DFT results

compound	case	functional	remark	result
TiC (100), bare	reaction Hf(NEtMe)4 → Hf(NEtMe)3* + NEtMe* (Hf(NEtMe)4 = tetrakis(ethylmethylamido)hafnium), lateral cell area: 1.21 nm²	RPBE//r2SCAN+rVV10	not checked against measurements	reaction energy (from the separated reactants to the adsorbed products) 1.37 eV
clean (111) surface of copper	(ethylcyclopentadienyl)(pyrrolyl)ruthenium adsorbed on a full inhibitor layer of butanethiol (bound by BuSH → C4H9S* + ½ H2; 6.1 per nm²), 1.48 nm² periodic slab, gas held at 10 Pa	transition-state theory on r2SCAN+rVV10	not checked against measurements; with estimated vibrations	log10 of the equilibrium fractional coverage by the intact molecule, ignoring reactions (250 °C) -11.1
OH-terminated amorphous HfO2 (6.7 OH nm⁻²)	reaction SiH3Cl → SiH3* + Cl*, lateral cell area: 1.19 nm²	ωB97M-V//r2SCAN+rVV10	not checked against measurements; one patch of a glass that a learned potential made; other bonds change too	reaction energy (from the separated reactants to the adsorbed products) -1.53 eV
clean (110) surface of molybdenum	reaction MoO2Cl2 → MoOCl2* + O* at a full inhibitor layer of octylphosphonic acid (bound by OctPO3H2 → PC8H18O3* + ½ H2; 5.9 per nm²), lateral cell area: 1.54 nm²	optB88-vdW//r2SCAN+rVV10	not checked against measurements; a structure isn't fully relaxed; from a constrained structure, not a true saddle; the inhibitors move aside, over an unknown barrier	transition-state energy (relative to the separated reactants) 3.89 eV; activation barrier (from the adsorbed state) 4.54 eV; shift of the transition-state energy by the inhibitor (inhibited less uninhibited surface, each at its best site) 8.52 eV
amorphous Si3N4 with 4.3 NH2 and 4.3 NH per nm²	tris(acetylacetonato)iridium adsorbed, 2.33 nm² cell, gas at 10 Pa	transition-state theory on r2SCAN+rVV10	not checked against measurements; one patch of a glass that a learned potential made; the slab has a lower form	log10 of the equilibrium fractional coverage by the intact molecule, ignoring reactions (250 °C) -5.9
OH-terminated wurtzite ZnO(0001) with a bridging hydroxyl density of 5.6 nm⁻²	reaction [C6H6N]* + MoO2Cl2 → Cl* + [C6H6N]MoO2Cl at a full inhibitor layer of aniline (bound by aniline + OH* → C6H6N* + H2O; 4.9 per nm²), less one molecule per cell,, lateral cell area: 1.44 nm²	rev-vdW-DF2//r2SCAN+rVV10	not checked against measurements; the polar slab has an unscreened field	reaction energy (from the separated reactants to the adsorbed products) -0.27 eV; reaction energy (from the separated reactants to the separated products) 0.01 eV
Si(100)-(2×1), with one H on each dimer atom	reaction MoO2(acac)2 → MoC10H14O5* + O* (MoO2(acac)2 = bis(acetylacetonato)dioxomolybdenum), 2.36 nm² cell, gas at 10 Pa	transition-state theory on rev-vdW-DF2//r2SCAN+rVV10	this method missed its lab check on sticking probabilities	Arrhenius activation energy of the reaction from the adsorbed state (250 °C) 0.55 eV; log10 of the rate constant of the reaction from the adsorbed state in s⁻¹ (250 °C) 6.2; log10 of the forward rate per site in s⁻¹, ignoring the reverse reaction (250 °C) -1.3
OH-terminated amorphous SiO2 (4.1 OH nm⁻²)	reaction [C8H17O3P]H* + HfCp(NMe2)3 → [C8H17O3P]Hf(C5H5)(NMe2)2* + HNMe2 (HfCp(NMe2)3 = (cyclopentadienyl)tris(dimethylamido)hafnium) at a full inhibitor layer of octylphosphonic acid (bound by OctPO3H2 + OH* → PC8H18O3* + H2O; 4.1 per nm²), 1.45 nm² periodic slab, gas held at 10 Pa	transition-state theory on ωB97M-V//r2SCAN+rVV10	not checked against measurements; from a constrained structure, not a true saddle; one patch of a glass that a learned potential made; the final products' energy is unknown; the slab has a lower form; with estimated vibrations	log10 of the net rate per site in s⁻¹, ignoring competing reactions (150 °C) -44.3; log10 of the net rate per site in s⁻¹, ignoring competing reactions (250 °C) -36.8; log10 of the net rate per site in s⁻¹, ignoring competing reactions (350 °C) -31.7
Si0.5Ge0.5(100)-(2×1), with one H on each dimer atom	reaction Si-H* + MoCl5 → Si-Cl* + MoHCl4, 1.22 nm² cell	r2SCAN+rVV10	one random arrangement of the alloy; the saddle may be that of another motion	Si-Cl distance at the transition state (a bond that the reaction forms) 2.33 Å; Mo-H distance at the transition state (a bond that the reaction forms) 1.94 Å; Si-H distance at the transition state (a bond that the reaction breaks) 1.58 Å; lower bound on the transition state's imaginary frequency 28 cm-1
clean (110) surface of tungsten	reaction Mo(PhEt)2 → C16H19Mo* + H* (by C-H scission; Mo(PhEt)2 = bis(ethylbenzene)molybdenum) at a full inhibitor layer of butanethiol (bound by BuSH → C4H9S* + ½ H2; 6.1 per nm²), less one molecule per cell,, lateral cell area: 1.48 nm²	r2SCAN+rVV10	an unconfirmed saddle; the reference layer relaxed to a lower form	Bader charge of the reacting W atom at the transition state 0.27 e; Bader charge of the reacting C atom at the transition state -0.21 e; Bader charge of the reacting H atom at the transition state -0.20 e
clean (0001) surface of ruthenium	TaCl5 adsorbed on a full inhibitor layer of (dimethylamino)trimethylsilane (bound by SiMe3(NMe2) → SiC5H14N* + ½ H2; 1.9 per nm²), less one molecule per cell,, 1.57 nm² periodic slab, gas held at 10 Pa	transition-state theory on rev-vdW-DF2//r2SCAN+rVV10	not checked against measurements; with estimated vibrations	log10 of the equilibrium fractional coverage by the intact molecule, ignoring reactions (400 °C) 0.0
bare TiN(100)	reaction ZrCp(NMe2)3 → Zr(C5H5)(NMe2)2* + NMe2* (ZrCp(NMe2)3 = (cyclopentadienyl)tris(dimethylamido)zirconium) at a full inhibitor layer of butanethiol (bound by BuSH → C4H9S* + ½ H2; 5.6 per nm²), less one molecule per cell,, 1.78 nm² cell	optB88-vdW//r2SCAN+rVV10	not checked against measurements; from a constrained structure, not a true saddle; the inhibitors move aside, over an unknown barrier; the reference layer relaxed to a lower form	transition-state energy (relative to the separated reactants) 4.75 eV; shift of the transition-state energy by the inhibitor (inhibited less uninhibited surface, each at its best site) 6.18 eV
hydroxylated rutile-type SnO2(110) with 4.7 μ1-OH and 4.7 μ2-OH per nm²	reaction O-H* + Hf(NMe2)4 → O-Hf(NMe2)3* + HNMe2 (Hf(NMe2)4 = tetrakis(dimethylamido)hafnium) at a full inhibitor layer of (dimethylamino)trimethylsilane (bound by SiMe3(NMe2) + H* → SiC3H9* + C2H7N; 2.3 per nm²), lateral cell area: 1.29 nm²	rev-vdW-DF2//r2SCAN+rVV10	not checked against measurements; from a constrained structure, not a true saddle; may be too low, as electrons probably enter the slab's coarsely sampled conduction band; sensitive to the slab's thickness	transition-state energy (relative to the separated reactants) 2.01 eV; activation barrier (from the adsorbed state) 2.57 eV
a-WO3 (4.1 OH nm⁻²), modelling the native oxide of tungsten, bearing the surface product of O-H* + MoO2Br2 → O-MoO2Br* + HBr	reaction MoO2Br* + H2 → (MoO2Br·H2)* (with its H-H bond parted), 1.46 nm² periodic slab, gas held at 10 Pa	transition-state theory on rev-vdW-DF2//r2SCAN+rVV10	not checked against measurements; a spin crossing wasn't calculated; one patch of a glass that a learned potential made; the path was followed in a higher electronic state; with estimated vibrations	log10 of the rate constant of the reaction from the adsorbed state in s⁻¹ (250 °C) -6.2
OH-terminated amorphous Al2O3 (7.2 OH nm⁻²)	reaction O-H* + InCp → O-In* + CpH (InCp = (cyclopentadienyl)indium) at a full inhibitor layer of (dimethylamino)trimethylsilane (bound by SiMe3(NMe2) + H* → SiC3H9* + C2H7N; 2.7 per nm²), less one molecule per cell,, lateral cell area: 1.11 nm²	optB88-vdW//r2SCAN+rVV10	not checked against measurements; one patch of a glass that a learned potential made; the slab has a lower form	transition-state energy (relative to the separated reactants) -0.30 eV; activation barrier (from the adsorbed state) 0.74 eV; shift of the transition-state energy by the inhibitor (inhibited less uninhibited surface, each at its best site) -0.02 eV; reaction energy (from the separated reactants to the adsorbed products) -1.45 eV; reaction energy (from the separated reactants to the separated products) -0.72 eV
bare Pt(111)	reaction C6H17N2Si* + H2O → SiMe2(NMe2)2 + OH* at a full inhibitor layer of bis(dimethylamino)dimethylsilane (bound by SiMe2(NMe2)2 → SiC6H17N2* + ½ H2; 1.2 per nm²), 1.67 nm² cell, gas at 10 Pa	transition-state theory on optB88-vdW//r2SCAN+rVV10	r2SCAN+rVV10 missed its lab check on layers' densities and losses	Arrhenius activation energy of the reaction from the adsorbed state (250 °C) 1.68 eV; log10 of the rate constant of the reaction from the adsorbed state in s⁻¹ (250 °C) -5.1; log10 of the reverse rate constant in s⁻¹ (250 °C) 3.8; Arrhenius activation energy of desorption of the gaseous product (250 °C) 1.29 eV; log10 of the rate constant of desorption of the gaseous product in s⁻¹ (250 °C) 8.9; log10 of the reaction probability per collision (250 °C) -15.2
OH-terminated amorphous InGaZnO4 (6.9 OH nm⁻²)	reaction O-H* + MoF6 → O-MoF5* + HF (with that O pulled off the surface in the product's settled form), lateral cell area: 1.16 nm²	ωB97M-V//r2SCAN+rVV10	r2SCAN+rVV10 missed its lab check on barriers; a lower, reacted state exists; includes a rearrangement of the surface; one patch of a glass that a learned potential made; other bonds change too; the slab has a lower form	activation barrier (from the adsorbed state) 1.14 eV
hydroxylated (-111) surface of monoclinic ZrO2, with 4.5 bridging OH groups per nm²	H2O adsorbed on a full inhibitor layer of ethanol (bound by EtOH + OH* → C2H5O* + H2O; 4.5 per nm²), lateral cell area: 1.33 nm²	rev-vdW-DF2//r2SCAN+rVV10	r2SCAN+rVV10 missed its lab check on layers' densities and losses	molecular adsorption energy (negative if bound) -1.10 eV
amorphous MoO3 with 4.1 OH per nm² (a model of molybdenum's native oxide), carrying the product of O-H* + Ru(acac)2(CO)2 → O-Ru(acac)(CO)2* + Hacac	H2 adsorbed, lateral cell area: 1.46 nm²	r2SCAN+rVV10	one patch of a glass that a learned potential made; the precursor's own reaction is doubtful	change in the cell's dipole moment on adsorption (positive if its positive end points outward) -0.02 e Å; zero-point correction to the adsorption energy 0.05 eV; harmonic entropy of adsorption (250 °C, 1 bar) -67 J/(mol K)
clean Ge(100)-p(2×2) with buckled dimers	reaction Si3H8 → SiH2(SiH3)* + SiH3*, 1.28 nm² periodic slab, gas held at 10 Pa	transition-state theory on HSE06-D3(BJ)//r2SCAN+rVV10	r2SCAN+rVV10 missed its lab check on sticking probabilities; a lower path may exist; with estimated vibrations	log10 of the rate constant of the reaction from the adsorbed state in s⁻¹ (250 °C) 2.4
adsorbate-free (010) face of NiSi (Miller indices referred to the Pnma cell with b shortest)	reaction Ru(EtCp)2 → C14H17Ru* + H* (by C-H scission; Ru(EtCp)2 = bis(ethylcyclopentadienyl)ruthenium) at a full inhibitor layer of butanethiol (bound by BuSH → C4H9S* + H*; 4.4 per nm²), 1.13 nm² periodic slab, gas held at 10 Pa	transition-state theory on optB88-vdW//r2SCAN+rVV10	not checked against measurements; a surface atom is drawn up, over an unknown barrier; from a constrained structure, not a true saddle; the slab has a lower form; with estimated vibrations	Arrhenius activation energy of the reaction from the adsorbed state (250 °C) 3.92 eV; log10 of the rate constant of the reaction from the adsorbed state in s⁻¹ (250 °C) -24.7; log10 of the reaction probability per collision (250 °C) -33.9
wurtzite CoO(0001) with 5.7 bridging OH per nm² (a model of cobalt's native oxide)	MoO2Cl2 adsorbed on a full inhibitor layer of 3-hexyne (bound by hexyne + H* → C6H11*; 2.8 per nm²), less one molecule per cell,, 1.40 nm² cell, gas at 10 Pa	transition-state theory on HSE06-D3(BJ)//r2SCAN+rVV10	not checked against measurements; with estimated vibrations	log10 of the equilibrium fractional coverage by the intact molecule, ignoring reactions (400 °C) 0.0